First-principles data

[r2SCAN+rVV10] anatase TiO2 supercell of 16 formula units with 2 Ti replaced by Gd and 1 O vacancy, most stable configuration found, fully relaxed cell (remark: this method missed its lab check; the rutile cell is partly reconstructed; the rutile cell can't hold a distortion that may lower it; the anatase cell is probably only metastable; these methods wrongly put other TiO2 phases below rutile): total-energy difference (this phase minus rutile) = 3.5 meV per formula unit
[HSE06 on r2SCAN+rVV10 geometries] anatase TiO2 with 2 Gd for Ti and 1 O vacancy in 8 formula units, lowest arrangement found, stress-free (remark: the same calculation in r2SCAN+rVV10 missed its lab check; the anatase cell is probably only metastable; the anatase cell is partly reconstructed; these methods wrongly put other TiO2 phases below rutile): total-energy difference (this phase minus rutile) = -94.0 meV per formula unit
[r2SCAN+rVV10] anatase TiO2 supercell of 24 formula units with 2 Ti replaced by Y and 1 O vacancy, most stable configuration found, fully relaxed cell (remark: this method missed its lab check; the rutile cell can't hold a distortion that may lower it; these methods wrongly put other TiO2 phases below rutile): total-energy difference (this phase minus rutile) = -11.7 meV per formula unit
[HSE06 on r2SCAN+rVV10 geometries] anatase-type TiO2 containing 2 interstitial H and 2 Ti-site In for every 8 formula units, most stable configuration found, fully relaxed cell (remark: the same calculation in r2SCAN+rVV10 missed its lab check; these methods wrongly put other TiO2 phases below rutile): total-energy difference (this phase minus rutile) = 5.3 meV per formula unit
[r2SCAN+rVV10] Sc-substituted TiO2 in the brookite phase (2 Sc replacing Ti, 1 O vacancy, 16-f.u. cell), most stable configuration found, fully relaxed cell (remark: this method missed its lab check; the rutile cell can't hold a distortion that may lower it; these methods wrongly put other TiO2 phases below rutile; the brookite cell's phonons weren't tested): total-energy difference (this phase minus rutile) = -16.3 meV per formula unit
[GGA-PBEsol] anatase TiO2 with 1 In for Ti and 1 Cl for O in 8 formula units, lowest arrangement found, stress-free (remark: the same calculation in r2SCAN+rVV10 missed its lab check; functionals give different forms of the anatase cell; these methods wrongly put other TiO2 phases below rutile): total-energy difference (this phase minus rutile) = 40.2 meV per formula unit
[HSE06 on r2SCAN+rVV10 geometries] α-PbO2-type TiO2 with 2 Mg for Ti and 2 O vacancies in 8 formula units, most stable configuration found, fully relaxed cell (remark: the same calculation in r2SCAN+rVV10 missed its lab check; the rutile cell is probably only metastable; the α-PbO2-type cell is probably only metastable; the α-PbO2-type cell is partly reconstructed; these methods wrongly put other TiO2 phases below rutile; the α-PbO2-type cell's phonons weren't tested): total-energy difference (this phase minus rutile) = -44.6 meV per formula unit
[r2SCAN+rVV10] brookite TiO2 with 1 Te for Ti in 8 formula units, stress-free (remark: this method missed its lab check; these methods wrongly put other TiO2 phases below rutile; the brookite cell's phonons weren't tested): total-energy difference (this phase minus rutile) = -18.2 meV per formula unit
[GGA-PBEsol] anatase TiO2 with 6 Zr for Ti in 8 formula units, one quasi-random cell, stress-free (remark: the same calculation in r2SCAN+rVV10 missed its lab check; these methods wrongly put other TiO2 phases below rutile): total-energy difference (this phase minus rutile) = -67.2 meV per formula unit
[LDA] anatase TiO2 with 7 Ge for Ti in 8 formula units, one quasi-random cell, stress-free (remark: the same calculation in r2SCAN+rVV10 missed its lab check; these methods wrongly put other TiO2 phases below rutile): total-energy difference (this phase minus rutile) = 212.5 meV per formula unit
[LDA] Bi-substituted TiO2 in the brookite phase (2 Bi replacing Ti, 1 O vacancy, 16-f.u. cell), most stable configuration found, fully relaxed cell (remark: the same calculation in r2SCAN+rVV10 missed its lab check; the rutile cell can't hold a distortion that may lower it; these methods wrongly put other TiO2 phases below rutile; the brookite cell's phonons weren't tested): total-energy difference (this phase minus rutile) = -58.7 meV per formula unit
[GGA-PBEsol] α-PbO2-type TiO2 with 1 In for Ti and 1 Sb for Ti in 8 formula units, lowest arrangement found, stress-free (remark: the same calculation in r2SCAN+rVV10 missed its lab check; these methods wrongly put other TiO2 phases below rutile; the α-PbO2-type cell's phonons weren't tested): total-energy difference (this phase minus rutile) = -28.5 meV per formula unit
[HSE06 on r2SCAN+rVV10 geometries] brookite TiO2 with 2 Ca for Ti and 2 O vacancies in 8 formula units, most stable configuration found, fully relaxed cell (remark: the same calculation in r2SCAN+rVV10 missed its lab check; the rutile cell is probably only metastable; the rutile cell is partly reconstructed; the brookite cell is probably only metastable; the brookite cell is partly reconstructed; these methods wrongly put other TiO2 phases below rutile; the brookite cell's phonons weren't tested): total-energy difference (this phase minus rutile) = -138.4 meV per formula unit
[GGA-PBEsol] α-PbO2-type TiO2 with 2 Sr for Ti and 2 O vacancies in 8 formula units, most stable configuration found, fully relaxed cell (remark: the same calculation in r2SCAN+rVV10 missed its lab check; the rutile cell is probably only metastable; the rutile cell is partly reconstructed; functionals give different forms of the rutile cell; the α-PbO2-type cell is probably only metastable; the α-PbO2-type cell is partly reconstructed; these methods wrongly put other TiO2 phases below rutile; the α-PbO2-type cell's phonons weren't tested): total-energy difference (this phase minus rutile) = 64.2 meV per formula unit
[LDA] Be-substituted TiO2 in the brookite phase (1 Be replacing Ti, 1 O vacancy, 8-f.u. cell), most stable configuration found, fully relaxed cell (remark: the same calculation in r2SCAN+rVV10 missed its lab check; the brookite cell is partly reconstructed; these methods wrongly put other TiO2 phases below rutile; the brookite cell's phonons weren't tested): total-energy difference (this phase minus rutile) = -33.3 meV per formula unit
[LDA] anatase TiO2 with 4 interstitial H and 1 Ti vacancy in 8 formula units, most stable configuration found, fully relaxed cell (remark: the same calculation in r2SCAN+rVV10 missed its lab check; these methods wrongly put other TiO2 phases below rutile): total-energy difference (this phase minus rutile) = -8.0 meV per formula unit
[LDA] Er-substituted TiO2 in the brookite phase (2 Er replacing Ti, 1 O vacancy, 16-f.u. cell), most stable configuration found, fully relaxed cell (remark: the same calculation in r2SCAN+rVV10 missed its lab check; the rutile cell can't hold a distortion that may lower it; these methods wrongly put other TiO2 phases below rutile; the brookite cell's phonons weren't tested): total-energy difference (this phase minus rutile) = -30.8 meV per formula unit
[r2SCAN+rVV10] anatase TiO2 supercell of 12 formula units with 2 Ti replaced by Sc and 1 O vacancy, most stable configuration found, fully relaxed cell (remark: this method missed its lab check; the rutile cell can't hold a distortion that may lower it; these methods wrongly put other TiO2 phases below rutile): total-energy difference (this phase minus rutile) = -20.1 meV per formula unit
[LDA] anatase-type TiO2 containing 1 interstitial H and 1 Ti-site Al for every 16 formula units, most stable configuration found, fully relaxed cell (remark: the same calculation in r2SCAN+rVV10 missed its lab check; the rutile cell can't hold a distortion that may lower it; these methods wrongly put other TiO2 phases below rutile): total-energy difference (this phase minus rutile) = -18.5 meV per formula unit
[r2SCAN+rVV10] baddeleyite-type TiO2 with 5 Hf for Ti in 8 formula units, one quasi-random cell, stress-free (remark: not checked against measurements; these methods wrongly put other TiO2 phases below rutile; the baddeleyite-type cell's phonons weren't tested): total-energy difference (this phase minus rutile) = -65.7 meV per formula unit
[r2SCAN+rVV10] anatase TiO2 with 2 N_O + 1 O vacancy per 16 f.u., most stable configuration found, fully relaxed cell (remark: this method missed its lab check; these methods wrongly put other TiO2 phases below rutile): total-energy difference (this phase minus rutile) = -29.8 meV per formula unit
[GGA-PBEsol] α-PbO2-type TiO2 supercell (16 formula units) containing 2 La on the Ti sublattice and 1 oxygen vacancy, most stable configuration found, fully relaxed cell (remark: the same calculation in r2SCAN+rVV10 missed its lab check; the rutile cell is partly reconstructed; the rutile cell can't hold a distortion that may lower it; the α-PbO2-type cell is partly reconstructed; these methods wrongly put other TiO2 phases below rutile; the α-PbO2-type cell's phonons weren't tested): total-energy difference (this phase minus rutile) = -113.9 meV per formula unit
[r2SCAN+rVV10] α-PbO2-type TiO2 with 1 Lu for Ti and 1 F for O in 8 formula units, lowest arrangement found, stress-free (remark: this method missed its lab check; these methods wrongly put other TiO2 phases below rutile; the α-PbO2-type cell's phonons weren't tested): total-energy difference (this phase minus rutile) = -32.5 meV per formula unit
[HSE06 on r2SCAN+rVV10 geometries] Ge-substituted brookite TiO2 (2 Ge replacing Ti per 8 formula units), single quasirandom configuration, fully relaxed at zero pressure (remark: the same calculation in r2SCAN+rVV10 missed its lab check; these methods wrongly put other TiO2 phases below rutile; the brookite cell's phonons weren't tested): total-energy difference (this phase minus rutile) = -15.0 meV per formula unit
[GGA-PBEsol] anatase TiO2 with 1 N for O and 1 interstitial H in 8 formula units, lowest arrangement found, stress-free (remark: the same calculation in r2SCAN+rVV10 missed its lab check; these methods wrongly put other TiO2 phases below rutile): total-energy difference (this phase minus rutile) = -68.5 meV per formula unit
[HSE06 on r2SCAN+rVV10 geometries] TiO2 (anatase, 8 f.u.) with Ti partially replaced by 1 In and 1 V, most stable configuration found, fully relaxed cell (remark: the same calculation in r2SCAN+rVV10 missed its lab check; these methods wrongly put other TiO2 phases below rutile): total-energy difference (this phase minus rutile) = -62.2 meV per formula unit
[GGA-PBEsol] Y-substituted TiO2 in the brookite phase (2 Y replacing Ti, 1 O vacancy, 16-f.u. cell), most stable configuration found, fully relaxed cell (remark: the same calculation in r2SCAN+rVV10 missed its lab check; the rutile cell is partly reconstructed; the rutile cell can't hold a distortion that may lower it; the brookite cell is partly reconstructed; these methods wrongly put other TiO2 phases below rutile; the brookite cell's phonons weren't tested): total-energy difference (this phase minus rutile) = -51.1 meV per formula unit
[HSE06 on r2SCAN+rVV10 geometries] Sn-substituted brookite TiO2 (5 Sn replacing Ti per 8 formula units), single quasirandom configuration, fully relaxed at zero pressure (remark: the same calculation in r2SCAN+rVV10 missed its lab check; these methods wrongly put other TiO2 phases below rutile; the brookite cell's phonons weren't tested): total-energy difference (this phase minus rutile) = 81.0 meV per formula unit
[r2SCAN+rVV10] α-PbO2-type TiO2 supercell (12 formula units) containing 1 Pb on the Ti sublattice and 1 oxygen vacancy, most stable configuration found, fully relaxed cell (remark: this method missed its lab check; the rutile cell is partly reconstructed; the rutile cell can't hold a distortion that may lower it; the α-PbO2-type cell is partly reconstructed; these methods wrongly put other TiO2 phases below rutile; the α-PbO2-type cell's phonons weren't tested): total-energy difference (this phase minus rutile) = -56.2 meV per formula unit
[GGA-PBEsol] anatase TiO2 supercell of 12 formula units with 1 Ti replaced by Ca and 1 O vacancy, most stable configuration found, fully relaxed cell (remark: the same calculation in r2SCAN+rVV10 missed its lab check; the rutile cell is partly reconstructed; the rutile cell can't hold a distortion that may lower it; these methods wrongly put other TiO2 phases below rutile): total-energy difference (this phase minus rutile) = -107.6 meV per formula unit
[GGA-PBEsol] Hf-alloyed anatase TiO2 with 6 Hf on the Ti sublattice per 8 formula units, single quasirandom configuration, fully relaxed at zero pressure (remark: the same calculation in r2SCAN+rVV10 missed its lab check; these methods wrongly put other TiO2 phases below rutile): total-energy difference (this phase minus rutile) = -53.8 meV per formula unit
[HSE06 on r2SCAN+rVV10 geometries] α-PbO2 form of TiO2 co-doped on the Ti sublattice with 2 Ga and 1 W per 8 formula units, most stable configuration found, fully relaxed cell (remark: the same calculation in r2SCAN+rVV10 missed its lab check; these methods wrongly put other TiO2 phases below rutile; the α-PbO2-type cell's phonons weren't tested): total-energy difference (this phase minus rutile) = -17.6 meV per formula unit